Simulation summary

amorphous SiO2 with 4.1 OH/nm², reaction O-H* + HfI4 → O-HfI3* + HI at a full inhibitor layer of acetic acid (bound by AcOH + OH* → C2H3O2* + H2O; 3.4 per nm²), less one molecule per cell,, 1.45 nm² cell, gas at 10 Pa / transition-state theory on ωB97M-V//r²SCAN+rVV10 (remark: not checked against measurements; an unconfirmed saddle; one patch of a glass that a learned potential made; the separated products may be too high; the slab has a lower form; with estimated vibrations) / log₁₀ of the net reaction rate per surface site (s⁻¹) at 150 °C, side reactions ignored: 3.8 / log₁₀ of the net reaction rate per surface site (s⁻¹) at 250 °C, side reactions ignored: 3.9 / log₁₀ of the net reaction rate per surface site (s⁻¹) at 350 °C, side reactions ignored: 3.9
amorphous HfO2 with 6.7 OH/nm², reaction Hhfac → hfac* + H* (by O-H scission; Hhfac = hexafluoroacetylacetone (enol)), 1.19 nm² cell, gas at 10 Pa / transition-state theory on ωB97M-V//r²SCAN+rVV10 (remark: r2SCAN+rVV10 missed its lab check on sticking probabilities; no saddle was found; one patch of a glass that a learned potential made; the product can fall back, so it assumes a further step that takes 1 s) / log₁₀ of the net reaction rate per surface site (s⁻¹) at 150 °C, side reactions ignored: 4.2 / log₁₀ of the net reaction rate per surface site (s⁻¹) at 250 °C, side reactions ignored: 2.2 / log₁₀ of the net reaction rate per surface site (s⁻¹) at 350 °C, side reactions ignored: -0.5 / log₁₀ of the net reaction rate per surface site (s⁻¹) at 450 °C, side reactions ignored: -2.4
amorphous Al2O3 with 7.2 OH/nm², reaction HCOOH → CHO2* + H*, 1.11 nm² cell, gas at 10 Pa / transition-state theory on ωB97M-V//r²SCAN+rVV10 (remark: r2SCAN+rVV10 missed its lab check on sticking probabilities; includes a surface proton's move; no saddle was found; one patch of a glass that a learned potential made; the product can fall back, so it assumes a further step that takes 1 s; the slab has a lower form) / log₁₀ of the net reaction rate per surface site (s⁻¹) at 150 °C, side reactions ignored: 1.5 / log₁₀ of the net reaction rate per surface site (s⁻¹) at 250 °C, side reactions ignored: -1.4 / log₁₀ of the net reaction rate per surface site (s⁻¹) at 350 °C, side reactions ignored: -3.3 / log₁₀ of the net reaction rate per surface site (s⁻¹) at 450 °C, side reactions ignored: -4.7
bare Ru(0001), reaction [C8H10N]* + HfCp(NMe2)3 → NMe2* + [C8H10N]Hf(C5H5)(NMe2)2* (HfCp(NMe2)3 = (cyclopentadienyl)tris(dimethylamido)hafnium) at a full inhibitor layer of N,N-dimethylaniline (bound by PhNMe2 → C8H10N* + ½ H2; 1.9 per nm²), 1.57 nm² cell, gas at 10 Pa / transition-state theory on optB88-vdW//r²SCAN+rVV10 (remark: not checked against measurements; from a constrained structure, not a true saddle; the final products' energy is unknown; with estimated vibrations) / log₁₀ of the net reaction rate per surface site (s⁻¹) at 150 °C, side reactions ignored: -58.7 / log₁₀ of the net reaction rate per surface site (s⁻¹) at 250 °C, side reactions ignored: -48.8 / log₁₀ of the net reaction rate per surface site (s⁻¹) at 350 °C, side reactions ignored: -42.1
clean (100) surface of TiN, reaction MoO2Cl2 → MoO2Cl2* (between the inhibitors) at a full inhibitor layer of butyltrihydroxysilane (bound by Si(nBu)(OH)3 → SiC4H11O3* + ½ H2; 5.6 per nm²), less one molecule per cell,, 1.78 nm² cell, gas at 10 Pa / transition-state theory on rev-vdW-DF2//r²SCAN+rVV10 (remark: not checked against measurements; from a constrained structure, not a true saddle; the product can fall back, so it assumes a further step that takes 1 s; the top may be a constrained point on the way into the layer; with estimated vibrations) / log₁₀ of the net reaction rate per surface site (s⁻¹) at 250 °C, side reactions ignored: -5.1 / log₁₀ of the net reaction rate per surface site (s⁻¹) at 400 °C, side reactions ignored: -7.2 / log₁₀ of the net reaction rate per surface site (s⁻¹) at 550 °C, side reactions ignored: -8.4
bare W(110), reaction Mo(NtBu)2(NMe2)2 → Mo(NtBu)2(NMe2)* + NMe2* (Mo(NtBu)2(NMe2)2 = bis(tert-butylimido)bis(dimethylamido)molybdenum) at a full inhibitor layer of bis(dimethylamino)dimethylsilane (bound by SiMe2(NMe2)2 → SiC4H12N* + C2H6N*; 1.3 per nm²), 1.48 nm² cell, gas at 10 Pa / transition-state theory on optB88-vdW//r²SCAN+rVV10 (remark: not checked against measurements; a product has no bond to the surface, and might desorb; the inhibitors move aside, over an unknown barrier; with estimated vibrations) / log₁₀ of the net reaction rate per surface site (s⁻¹) at 150 °C, side reactions ignored: -36.4 / log₁₀ of the net reaction rate per surface site (s⁻¹) at 250 °C, side reactions ignored: -30.7 / log₁₀ of the net reaction rate per surface site (s⁻¹) at 350 °C, side reactions ignored: -26.8
a-Si3N4 with an areal density of 4.3 per nm² for NH2 and 4.3 per nm² for NH, reaction N-H* + Ru(cymene)(chd) → N-Ru(cymene)(chd·H)* (Ru(cymene)(chd) = (1,3-cyclohexadiene)(p-cymene)ruthenium) at a full inhibitor layer of acetylacetone (enol) (bound by Hacac + NH2* → C5H7O2* + NH3; 3.4 per nm²), less one molecule per cell,, 1.16 nm² cell, gas at 10 Pa / transition-state theory on r²SCAN+rVV10 (remark: not checked against measurements; a by-product's leaving isn't counted; a higher saddle may lie on the way; a spectator ligand has slipped on or left its metal; crowded by its periodic images; from a constrained structure, not a true saddle; its edge-sharing tetrahedra may be unusually reactive; one patch of a glass that a learned potential made; other bonds change too; the slab has a lower form; with estimated vibrations) / log₁₀ of the net reaction rate per surface site (s⁻¹) at 150 °C, side reactions ignored: -47.7 / log₁₀ of the net reaction rate per surface site (s⁻¹) at 250 °C, side reactions ignored: -38.8 / log₁₀ of the net reaction rate per surface site (s⁻¹) at 350 °C, side reactions ignored: -32.7
bare molybdenum(110), reaction MoO2Cl2 → MoOCl2* + O* at a full inhibitor layer of phenol (bound by phenol → C6H5O* + ½ H2; 2.6 per nm²), 1.54 nm² cell, gas at 10 Pa / transition-state theory on rev-vdW-DF2//r²SCAN+rVV10 (remark: not checked against measurements; from a constrained structure, not a true saddle; the product can fall back, so it assumes a further step that takes 1 s; with estimated vibrations) / log₁₀ of the net reaction rate per surface site (s⁻¹) at 250 °C, side reactions ignored: -3.4 / log₁₀ of the net reaction rate per surface site (s⁻¹) at 400 °C, side reactions ignored: -5.8 / log₁₀ of the net reaction rate per surface site (s⁻¹) at 550 °C, side reactions ignored: -7.3